{"compound": "ZnFe2Cl8", "space_group": "C2/m", "method": "r2SCAN+U+rVV10", "highest spin moment in any atom-centred sphere [μB]": 3.85}
{"compound": "monoclinic NaAc2InTe4", "space_group": "P2/m", "method": "r2SCAN+rVV10", "mean Bader charge on sodium atoms [e]": 0.87, "mean Bader charge on indium atoms [e]": 0.52, "mean Bader charge on actinium atoms [e]": 1.90, "mean Bader charge on tellurium atoms [e]": -1.29}
{"compound": "tetragonal AgGa5Te8", "space_group": "P-42m", "method": "DFT-HSE06", "theoretical electronic band gap [eV]": 1.02}
{"compound": "tetragonal La2Ni3ZnGa4", "space_group": "P-4m2", "method": "DFT-r2SCAN", "NN Ni–Ga separation [Å]": 2.42, "NN Zn–Ga separation [Å]": 2.50, "NN La–Ga separation [Å]": 3.22}
{"compound": "monoclinic TlCrP2Se7", "space_group": "C2", "method": "r2SCAN+rVV10", "volume per atom [Å³/atom]": 26.5}
{"compound": "orthorhombic HfSn2", "space_group": "Cmcm", "method": "DFT-r2SCAN", "perceptual lightness L*": 79, "a* coordinate in CIELAB color space": 0.00, "CIELAB yellow-blue coordinate b*": 0.00, "C*": 0.00}
{"compound": "rhombohedral LiSr3AuO6", "space_group": "R-3c", "method": "DFT-r2SCAN", "volume per atom [Å³/atom]": 13.7}
{"compound": "triclinic Pd4AgAu2", "space_group": "P1", "method": "DFT-r2SCAN", "mean Bader charge on palladium atoms [e]": 0.01, "mean Bader charge on silver atoms [e]": 0.19, "mean Bader charge on gold atoms [e]": -0.12}
{"compound": "trigonal Cd2O(OH)2", "space_group": "P-3m1", "method": "r2SCAN+SOC", "SOC-corrected r2SCAN band gap [eV]": 1.27}
{"compound": "orthorhombic InOCl", "space_group": "Pmmn", "method": "r2SCAN+rVV10", "mean Bader charge on indium atoms [e]": 1.90, "mean Bader charge on oxygen atoms [e]": -1.30, "mean Bader charge on chlorine atoms [e]": -0.60}
{"compound": "orthorhombic K3BS3O12", "space_group": "Ibca", "method": "DFT-r2SCAN", "stiffness coefficient c11 [GPa]": 53.8, "stiffness coefficient c12 [GPa]": 13.0, "stiffness coefficient c13 [GPa]": 16.1, "stiffness coefficient c22 [GPa]": 59.0, "stiffness coefficient c23 [GPa]": 17.2, "stiffness coefficient c33 [GPa]": 53.7}
{"compound": "tetragonal Sc3TiIn4", "space_group": "P4/mmm", "method": "DFT-r2SCAN", "electric field gradient Vzz at Ti [×10²¹ V/m²]": 0.10, "ηQ(Ti)": 0.00, "magnitude of e²qQ/h at the Ti site [MHz]": 0.623, "highest-frequency Ti NQR line [MHz]": 0.133}